## tin silicide Sn3Si5 in Amm2, V_{Sn}⁰ defect (next to 3 Si and 1 Sn), Si-rich environment, 32 atoms per supercell
DFT-PBEsol results
defect formation enthalpy ΔHf: 2.08 eV

## calcium palladium arsenide CaPd2As2 in I4/mmm, As_{Ca}⁰ defect, 25-atom supercell, referenced to the pure elements
DFT-PBEsol results
defect formation enthalpy ΔHf: 3.66 eV

## WNbS3Se in P3m1, H_{i}⁰ defect, 24-atom supercell, referenced to the pure elements
MACE-MPA-0 (machine-learned potential) results
remark: doubtful: it includes the strain energy of another functional's geometry
defect formation enthalpy ΔHf: -0.07 eV

## yttrium scandium indium nitride YSc5In2N8 in R3m, Cu_{i}⁰ defect, 48-atom supercell, referenced to the pure elements
DFT-PBE results
defect formation enthalpy ΔHf: 4.40 eV

## WSTe in P-6m2, neutral W vacancy (next to 6 S), 36-atom cell, from the pure elements
rVV10 results
defect formation enthalpy ΔHf: 4.19 eV

## Ga2PAs in Cm, V_{As}⁰ defect (site 2 of 2), 32-atom supercell, referenced to the pure elements
DFT-PBE results
defect formation enthalpy ΔHf: 3.21 eV

## GeSi3 in P3m1, V_{Si}⁰ defect (next to 1 Ge and 3 Si), (0001) biaxial strain ε = -1.5%, 36-atom cell, Si-rich limit
DFT-PBE results
defect formation enthalpy ΔHf: 3.00 eV

## beta-trisilicon tetranitride, V_{Si}⁰ defect, N-rich environment, 42 atoms per supercell
r²SCAN+rVV10 results
defect formation enthalpy ΔHf: 9.14 eV

## Cu-Ga-Sn compound Cu6GaSn in P-6m2, Ga_{Cu}⁰ defect (site 1 of 2), 24-atom supercell, referenced to the pure elements
PET-OMAD-S (machine-learned potential) results
defect formation enthalpy ΔHf: 0.12 eV

## ZrHfSi2O8 in I-4, Hf_{Si}⁰ defect (site 2 of 2), 24-atom supercell, referenced to the pure elements
DFT-PBE results
defect formation enthalpy ΔHf: -1.09 eV

## SnSiO4 in Cmmm, V_{Sn}⁰ defect, in-plane biaxial strain of -1.5%, (010)-oriented ({110} in the tetragonal setting), supercell size 24 atoms, elemental reference states
DFT-r2SCAN results
remark: doubtful: it includes the strain energy of another functional's geometry
defect formation enthalpy ΔHf: 10.33 eV

## tantalum tungsten molybdenum nitride TaW2Mo2N5 in P3m1, V_{W}⁰ defect (site 1 of 2), 40-atom supercell, referenced to the pure elements
r²SCAN+SOC results
remark: doubtful: it includes the strain energy of another functional's geometry
defect formation enthalpy ΔHf: -1.77 eV

## AlB2P3 in P3m1, neutral Al vacancy, 24-atom cell, from the pure elements
DFT-PBEsol results
defect formation enthalpy ΔHf: 1.32 eV

## WMoSi2C4 in P3m1, neutral Si vacancy (site 2 of 2), 32-atom cell, from the pure elements
MACE-MPA-0 (machine-learned potential) results
defect formation enthalpy ΔHf: 5.53 eV

## phosphoric anhydride in Fdd2, V_{O}⁰ defect (site 2 of 3), P-rich environment, 42 atoms per supercell
DFT-PBE results
defect formation enthalpy ΔHf: 1.45 eV

## TiMoN2 in P3m1, neutral Mo vacancy (site 1 of 2), 32-atom cell, from the pure elements
DFT-r2SCAN results
remark: doubtful: it includes the strain energy of another functional's geometry
defect formation enthalpy ΔHf: 2.00 eV

## Ga8Se5S3 in P3m1, V_{S}⁰ defect (site 1 of 3), 48-atom supercell, referenced to the pure elements
MACE-MPA-0+D3(BJ) (machine-learned potential) results
defect formation enthalpy ΔHf: 3.08 eV

## MoSi3C4 in P3m1, neutral C vacancy (site 3 of 4), 32-atom cell, from the pure elements
LAK results
remark: doubtful: it includes the strain energy of another functional's geometry
defect formation enthalpy ΔHf: 1.93 eV

## Nb5CN4 in I4/m, neutral N vacancy, 30-atom cell, from the pure elements
DFT-r2SCAN results
remark: doubtful: it includes the strain energy of another functional's geometry
defect formation enthalpy ΔHf: 1.32 eV

## barium mercury zinc oxide Ba2HgZnO4 in P4/mmm, V_{O}⁰ defect (5-fold site), +2% biaxial strain in the (001) plane of the ordered structure, 32-atom supercell, referenced to the pure elements
MACE-MPA-0 (machine-learned potential) results
defect formation enthalpy ΔHf: 2.13 eV

## tungsten molybdenum telluride WMoTe4 in P21/m, V_{Te}⁰ defect (site 2 of 4), 24-atom supercell, referenced to the pure elements
PBE+D3(BJ) results
defect formation enthalpy ΔHf: 2.57 eV

## rock-salt YSe in Fm-3m, neutral Se interstitial, 32-atom cell, Y-rich
DFT-r2SCAN results
remark: doubtful
defect formation enthalpy ΔHf: 5.74 eV

## InGaAs2 in P3m1, neutral As vacancy (next to 1 Ga and 3 In), 36-atom cell, from the pure elements
DFT-r2SCAN results
defect formation enthalpy ΔHf: 2.11 eV

## iron nickel nitride FeNiN in P4/mmm, Fe_{Ni}⁰ defect, 24-atom supercell, referenced to the pure elements
DFT-r2SCAN results
remark: doubtful: it includes the strain energy of another functional's geometry
defect formation enthalpy ΔHf: 0.31 eV

## RhCuAl2 in P4/mmm, neutral Rh-on-Cu antisite, 32-atom cell, from the pure elements
PET-MAD-S 1.6 (machine-learned potential) results
defect formation enthalpy ΔHf: -1.94 eV

## NiAs-type baria, V_{O}⁰ defect, Ba-rich environment, 36 atoms per supercell
DFT-r2SCAN results
defect formation enthalpy ΔHf: 0.66 eV

## B20 cobalt monosilicide in P213, V_{Si}⁰ defect, Co-rich environment, 32 atoms per supercell
PET-OMat-S (machine-learned potential) results
defect formation enthalpy ΔHf: 0.84 eV

## Nb2CN in R-3m, V_{Nb}⁰ defect, 28-atom supercell, referenced to the pure elements
r²SCAN+SOC results
remark: doubtful: it includes the strain energy of another functional's geometry
defect formation enthalpy ΔHf: 2.07 eV

## aluminium antimonide in P3m1, V_{Al}⁰ defect, (0001) biaxial strain ε = +2.25%, 36-atom cell, Sb-rich limit
DFT (LDA) results
remark: doubtful
defect formation enthalpy ΔHf: 2.50 eV

## lithium bromide in I4/mmm, V_{Br}⁰ defect, (001) biaxial strain ε = +2%, 32-atom cell, Br-rich limit
DFT (LDA) results
defect formation enthalpy ΔHf: 4.98 eV

## AlBN2 in Pmc21, neutral N vacancy (next to 2 Al and 2 B), 64-atom cell, from the pure elements
MACE-MPA-0 (machine-learned potential) results
defect formation enthalpy ΔHf: 4.48 eV

## tungsten molybdenum silicide WMo2Si6 in C222, V_{W}⁰ defect, 36-atom supercell, referenced to the pure elements
PET-OMat-S (machine-learned potential) results
defect formation enthalpy ΔHf: 2.45 eV